Calculated properties

exit-channel complex of the gas-phase MoOF₄ + CH₃ → MoOF₃ + CH₃F abstraction, doublet spin state by PW6B95-D3(BJ)//ωB97X-D3(BJ) (remark: not checked against measurements) => enthalpy at 298 K relative to the separated reactants -106.7 kJ/mol
the product complex of the gas-phase ligand exchange SiBr4 + AlCl3 → SiBr3Cl + AlBrCl2, singlet by r2SCAN-D4//ωB97X-D3(BJ) (remark: not checked against measurements) => enthalpy at 298 K relative to the separated reactants -33.4 kJ/mol
the reactant complex of the gas-phase ligand exchange NbI5 + SiH3N(CH3)2 → Nb(N(CH3)2)I4 + SiH3I, singlet by PBE0-D3(BJ)//ωB97X-D3(BJ) (remark: not checked against measurements) => enthalpy at 298 K relative to the separated reactants -44.3 kJ/mol
the reactant complex of the gas-phase protolysis CuCl + CH3CH(CH3)OH → Cu(CH3CH(CH3)O) + HCl, singlet by r2SCAN-D4//ωB97X-D3(BJ) (remark: not checked against measurements) => enthalpy at 298 K relative to the separated reactants -148.2 kJ/mol
the reactant complex of the gas-phase ligand exchange Co(CH2CHCH2)(CO)3 + BH3 → CoH(CO)3 + BH2CH2CHCH2, singlet by PW6B95-D3(BJ)//ωB97X-D3(BJ) (remark: not checked against measurements) => enthalpy at 298 K relative to the separated reactants -60.5 kJ/mol
gas-phase CrO₂Cl₂···AlH₃ adduct formed prior to ligand exchange to CrH(O)₂Cl and AlH₂Cl, singlet spin state by r2SCAN-D4//ωB97X-D3(BJ) (remark: not checked against measurements) => enthalpy at 298 K relative to the separated reactants -60.5 kJ/mol
the product complex of the gas-phase ligand exchange NbI5 + Zn(C2H5)2 → Nb(C2H5)I4 + Zn(C2H5)I, singlet by PW6B95-D3(BJ)//ωB97X-D3(BJ) (remark: not checked against measurements) => enthalpy at 298 K relative to the separated reactants -135.9 kJ/mol
product complex of the gas-phase ligand exchange Pt(MeCp)(CH3)3 + AlH3 → PtH(CH3)3 + AlH2(MeCp), singlet spin state by r2SCAN-D4//ωB97X-D3(BJ) (remark: not checked against measurements) => enthalpy at 298 K relative to the separated reactants -155.6 kJ/mol